First-principles data

With r²SCAN, we obtain for a (10-10) slab of AlMnGd3S7 (P6_3) (half a plane of Mn termination above 2 S, from the bulk band edges) an E_vac − E_CBM of 3.29 eV.

With r²SCAN+rVV10, we obtain for UP2O6F2 (P-3m1) a theoretical monolayer bandgap E_g of 1.15 eV and a theoretical SOC-included band gap E_g of the monolayer of 1.05 eV.

Calculations on Y_{La} in LaPS4 (I4_1/acd) (site 8a at 0 0.25 0.38, in the growth that favours it most) with r²SCAN+rVV10 with HSE06 band edges yield a formation energy for E_F in the middle of the band gap of 0.04 eV.

Calculations on a random substitutional alloy of Ti0.75Sc0.25B2 (P6/mmm) with r²SCAN yield a formation enthalpy of -1.05 eV per atom.

Calculations on a (001) slab of Bi2NbTi5 (P-4m2) (half a plane of Ti termination above Bi) with r²SCAN yield an outward displacement of the outermost Ti atoms relative to the slab centre of -0.22 Å.

Calculations on a (010) slab of GaSbO4 (gallium antimonate) (Cmmm) (O termination above GaSbO2) with r²SCAN yield an outward displacement of the outermost O atoms relative to the slab centre of 0.05 Å.

Calculations on a (100) slab of Y2Ba2O5 (C2/m) (O termination above Ba) with r²SCAN yield an average surface stress (f_xx + f_yy)/2 (positive in tension) of 1.8 N/m.

With RPA+ on r²SCAN's orbitals, we obtain for sulfur interstitial migration in C (carbon) (diamond-cubic, net charge 0) (remark: r2SCAN's own value at that k-point differs by 0.52 eV from that with the cell's usual sampling, so the defect's levels disperse or its state differs) a 3D migration barrier of 3.65 eV.